DFT results

crystal & symmetry & system & theory & result \\
\hline
Li₂CuTaTe₄ & No. 111 & temperature: 300 & r²SCAN & c-axis lattice thermal conductivity at 300 K from the Boltzmann transport equation with r2SCAN 5.11 W/m-K \\
Ba₂MgB₃C₃O₉N₃ & No. 146 & - & HSE06 & electronic contribution to the dielectric constant 2.95; lowest optical phonon frequency ω_opt(Γ) 84 cm⁻¹; highest zone-centre phonon wavenumber with the longitudinal-optical (LO) correction 1608 cm⁻¹ \\
Pb2DyTaO6 & P21/c & - & r²SCAN & V/N 14.6 A^3/atom \\
B2 CoAl & No. 221 & - & Meep, on r²SCAN & dense L/S contrast of the mask 98.0 %; reticle-induced offset in best focus between two pitches 6.1 nm \\